First-principles data

We ran r2SCAN+rVV10 on monoclinic Cu1 O3 S1 [No. 12] and found that its magnetic moment per atom is 0.00 μB per atom.
When monoclinic Al3 La2 Ni7 [No. 10] is calculated with r²SCAN, the C11 is 184 GPa, the C12 is 103 GPa, the C13 is 78.1 GPa, the C22 is 216 GPa, the C23 is 90.9 GPa and the C33 is 197 GPa.
When monoclinic La1 Mg3 Ru1 [No. 11] is calculated with r²SCAN, the Vzz(La) is 23.9 ×10²¹ V/m², the (Vxx − Vyy)/Vzz at the La site is 0.23, the absolute value of eQV_zz/h at the lanthanum nucleus is 119 MHz, the max. NQR freq. (La) is 25.4 MHz, the Vzz(Ru) is 15.2 ×10²¹ V/m² and the (Vxx − Vyy)/Vzz at the Ru site is 0.20.
When tetragonal In1 Ni9 Sb2 [No. 123] is calculated with r²SCAN, the density of states at the Fermi level with spin-orbit coupling is 0.36 per eV per atom.
When monoclinic As3 Cs1 O8 [No. 15] is calculated with r²SCAN, the electron effective mass for density of states calculations is 0.51 m_e, the conduction-band effective DOS at 300 K is 9.1e+18 per cm³, the energy difference between the first and second conduction bands is 1.88 eV, the hole effective mass is 3.3 m_e, the density of states effective mass of holes is 3.3 m_e and the valence band effective density of states Nv at 300 K is 1.5e+20 per cm³.
We ran r2SCAN+rVV10 on trigonal S1 Y2 [No. 164] and found that its Re εr at 633 nm wavelength is -3.7 and its imaginary part of the relative permittivity at 633 nm is 13.
We ran r2SCAN+rVV10 on triclinic C20H40CoN4O12 [No. 2] and found that its C44 is 3.0 GPa, its C55 is 5.7 GPa, its C66 is 3.4 GPa, its C14 is 2.1 GPa, its C15 is 0.8 GPa and its C16 is -0.3 GPa.
When monoclinic Mn1 P2 S6 [No. 15] is calculated with r²SCAN, the distance between the nearest phosphorus and sulfur atoms is 1.98 Å and the distance between the nearest manganese and sulfur atoms is 2.40 Å.
We ran HSE on monoclinic F5 K1 Li1 Pd1 [No. 15] and found that its calculated direct gap Eg^dir is 2.59 eV.
When triclinic CH2N4 [No. 1] is calculated with r2SCAN+rVV10 shifted to the HSE06 gap, the energy at which direct absorption first reaches 1 per micrometre is 7.01 eV, the calculated absorption onset energy minus bandgap is 0.48 eV, the energy at which direct absorption first reaches 10 per micrometre is 7.11 eV, the direct optical absorption coefficient α at λ = 589 nm is 0.00 per μm and the ideal solar cell efficiency for a 0.5 μm thick absorber with direct absorption only is 0.0 %.
We ran HSE on monoclinic C11H12O2S2 [No. 4] and found that its calculated direct gap Eg^dir is 3.71 eV and its calculated fundamental gap including spin–orbit effects is 3.71 eV.
When tetragonal C1 Ca2 Co1 [No. 122] is calculated with r²SCAN, the bare plasma frequency ωpl is 0.52 eV, the root-mean-square Fermi velocity is 1.56 ×10⁵ m/s, the ρ·λ is 300 ×10⁻¹⁶ Ω m², the plasma frequency along the direction where it is lowest is 0.47 eV, the largest principal plasma frequency is 0.54 eV and the product of resistivity and electron mean free path along the most favourable axis is 276 ×10⁻¹⁶ Ω m².
When monoclinic Cl4 V1 Zn1 [No. 10] is calculated with r2SCAN+U+rVV10, the electron effective mass m* is 0.59 m_e.
We ran r²SCAN on tetragonal B4 Fe4 Y1 [No. 86] and found that its average volume per atom is 10.5 Å^3/atom.
When monoclinic As2 Mg1 S4 [No. 12] is calculated with r2SCAN+rVV10, the energy offset between the first and second valence bands is 0.33 eV.
When monoclinic C11H20AuClN2 [No. 15] is calculated with r2SCAN+rVV10, the mh* along b is 13 m_e, the hole effective mass at 15° from [10−1] is 13 m_e and the hole effective mass at 17° from [101] is 17 m_e.